Computed values

A C atom (bonded to 3 H and In; C-In 2.19 Å) of intact adsorbed InMe3 on non-crystalline HfO2 carrying 6.7 fluorine atoms per nm² of surface (coverage 0.84 per nm²) was studied in HSE06 ΔSCF on r2SCAN+rVV10 geometries (remark: its lab check passed, but had no case like this; one small patch, and a learned potential made the glass; the surface is metastable, as it has a lower form), where its BE(C 1s) relative to E_vac of the surface prior to adsorption (single-line experimental calibration) equals 289.23 eV.